crystal & space group & system & theory & result \\
\hline
NiIr$_{2}$O$_{6}$ (1 0 0) & P4$_{2}$/mnm, no. 136 & d$_{slab}$ = 6.6 Å & BEEF-vdW & calculated E$_{g}$ 0.00 eV \\
rock-salt NbC & - & In$_{Nb}$ center, site fraction 1/16 & GGA-PBEsol & average DOS within approximately ±0.4 eV of the Fermi level 0.365 states/eV per atom \\